Simulation summary

* TiSi2O6 (C222, No. 21), C222-type order, 33% pairs of dissimilar atoms: SevenNet-l3i5 (machine-learned potential) volume 15.8 Å³ per atom
* FeCoB2 (P21/m, No. 11), biaxial ε∥ = +0.8%, (001) plane: PET-OMat-S (machine-learned potential) volume 7.9 Å³ per atom
* GeSi4C (Imm2, No. 44): PET-OMat-S (machine-learned potential) volume 17.3 Å³ per atom
* ordered Ta0.5Nb0.5As0.5P0.5 (Imm2, No. 44): PBEsol volume 16.3 Å³ per atom
* InNbC2 (P63mc, No. 186), biaxial ε∥ = -4.5%, (0001) plane: PET-MAD-S 1.6+D3(BJ) (machine-learned potential) volume 14.7 Å³ per atom
* ordered Mg0.5Zn0.5Se (R3m, No. 160): PBE+D4 volume 24.7 Å³ per atom
* Mn2Ta2O7 (Fd-3m, No. 227), FM ordering: PBE volume 12.6 Å³ per atom
* PbSn4Se5 (I4/mmm): PET-OMAD-S (machine-learned potential) volume 26.7 Å³ per atom